Computed values

BaGeP2 (I-42d, no. 122)
functional: DFT-LDA
mean electron mass: 0.34 electron masses

Sc2CuAgO4 (C2/m)
functional: r²SCAN
mean electron mass: 0.68 electron masses

CsHgTlCl6 (P312)
functional: GAM
mean electron mass: 0.85 electron masses

SSeSn (C2/c, no. 15), isolated sheet, 1L
functional: rVV10
remark: doubtful
mean electron mass: 0.37 electron masses